Ti3NbCu2 (P4/mmm) | BLYP | D(E) averaged from about 0.2 eV below to about 0.2 eV above EF: 1.581 states/eV per atom
HAlSeO5 (C2/c), cell parameters taken from HAlSO5 | DFT-HSE06 | me*: 0.56 m_0
Zr2TiVS8 (P-3m1), external pressure of 2 GPa | r2SCAN+D3(BJ) | volume change: -4.660 %
Ba4Bi2Se (I4/mmm) | MACE-MPA-0+D3(BJ) (machine-learned potential) | volume: 46.6 A^3/atom
VTe2 (P63mc) | r2SCAN+rVV10 | D(E) averaged from about 0.2 eV below to about 0.2 eV above EF: 0.681 states/eV per atom | DOS spin polarization near EF: 75.36 % | maximum atom-resolved spin moment: 1.611 μ_B
Sr2Ag2PSb (P-6m2), external pressure of 0.5 GPa | N12 | D(E) averaged from about 0.2 eV below to about 0.2 eV above EF: 0.052 states/eV per atom
Fe3Co2Ni7 (C2), (001)-plane biaxial strain: -1% | MEAM (force field) | volume: 11.1 A^3/atom
C10H6Br2CuI4N2 (P-1) | optB88-vdW (remark: doubtful: it includes the strain energy of another functional's geometry) | formation energy from the elements: -0.03 eV atom⁻¹
MnIr2Al3 (P4/mmm) | MACE-MPA-0 (machine-learned potential) | bulk modulus B0: 163 GPa
C22H24S2 (P-1), external pressure of 1.5 GPa | M08-SO | calculated lowest direct bandgap: 5.688 eV
Bi2SSe2 (C2/m), external pressure of 0.5 GPa | evGW@r2SCAN | calculated lowest direct bandgap: 1.546 eV
Cs2NiRhS4 (P2/c), -3% [010] uniaxial strain | DFT-r2SCAN | a-axis length: 7.770 Å | b: 7.222 Å | lattice parameter c: 6.455 Å | mass density: 5.262 g/cc | mean nearest-neighbour distance: 2.629 Å | shortest Cs nearest-neighbour distance: 3.326 Å
Rb2CdGeSe4 (I-4), I-4 ordering, 100% unlike pairs | evGW0@PBEsol | calculated bandgap: 2.64 eV
CsRbPdSi2 (P3m1) | DFT-PBEsol | lowest optical phonon frequency at Γ (imaginary shown as negative): 17.45 1/cm
In4BP4Sb (Imm2) | DFT-r2SCAN | volume: 24.1 A^3/atom
Zn5Se4Te (Immm) | DFT-HSE06 | calculated bandgap: 0.00 eV
K2NaTiOF5 (I4mm) | DFT-HSE06 | formation energy from the elements: -3.19 eV atom⁻¹
C10H8N2S2 (P21/c), at 1 GPa | GW (G0W0@r2SCAN) | calculated bandgap: 4.63 eV
CsPbInCl6 (P312) | DFT-PBEsol (remark: doubtful) | hole effective mass (harmonic mean over directions): 7.545 m_0
Ni3Sn (Pm-3m), on the lattice of Ni3Fe | DFT-r2SCAN | elastic stiffness c44: 191.7 GPa | maximum atom-resolved spin moment: 0.000 μ_B | isotropic Poisson ratio (VRH): 0.324 | longitudinal sound velocity vl (polycrystalline): 7.001 km s⁻¹ | polycrystalline transverse sound velocity: 3.570 km s⁻¹ | θD^el: 538.1 K
CsHg2GaTe4 (I222) | DD-r2SCANH | calculated bandgap: 2.22 eV
Li14Mn2O9 (P-3), (0001)-plane biaxial strain: +2% | DFT-HSE06 | relative change in the (0001) interplanar spacing: -1.460 %
ReTi2S2Se4 (P3m1) | rev-vdW-DF2 | D(E) averaged from about 0.2 eV below to about 0.2 eV above EF: 0.433 states/eV per atom
MnPtCu2 (P4/mmm) | DFT-PBEsol | a-axis length: 3.734 Å | lattice parameter c: 3.707 Å | mass density: 12.12 g/cc | mean nearest-neighbour distance: 2.631 Å | shortest Mn nearest-neighbour distance: 2.631 Å | longest Mn–X distance (X = first-shell neighbor): 2.640 Å
Zr2Fe2GeSb (I-42d), FM state | v2-sregTM | magnetization M: 0.50 μB per atom
Zr2AgAuZn4 (Amm2) | DFT-r2SCAN | volume: 17.0 A^3/atom
SrSe (Pm-3m), on the lattice of BaSe | DFT-HSE06 | mean nearest-neighbour distance: 3.435 Å | mean distance between the strontium site and the 8 closest atoms: 3.435 Å
RuNb3 (P21/m), cell parameters taken from RuMo3 | DFT-r2SCAN | D(E) averaged from about 0.2 eV below to about 0.2 eV above EF: 1.042 states/eV per atom
SnPt2S3Se3 (P3m1) | SCAN+rVV10 | me*: 0.50 m_0
Fe6GaCd (P4/mmm), on the lattice of Fe6GaIn | PET-OMat-S (machine-learned potential) | G_Hill: 50.97 GPa | aggregate Young's modulus Y (VRH): 134.9 GPa | elastic stiffness c11: 155.7 GPa | elastic stiffness c12: 115.5 GPa | elastic stiffness c13: 113.9 GPa | elastic stiffness c33: 150.2 GPa
CsGdSe2 (P63/mmc), cell parameters taken from CsGdS2 | DSH | calculated bandgap: 2.59 eV
ScAlBr6 (Fm-3m) | DFT-HSE06 | calculated bandgap: 2.54 eV